O vacancy in the near-interface region of SiO2 on strained Si0.5Ge0.5(001) (matched to Si), 0.9 Å into the Si0.5Ge0.5 from interface 1, total charge 0, reaction: among the atoms of Si-Si + NH3, a step that breaks N-H and forms Si-H by DFT (r2SCAN) (remark: one path at one site in one model; a more direct path may be much lower; not checked against measurements) -> energy of the transition state relative to the neutral site alone and NH3 in the gas 0.10 eV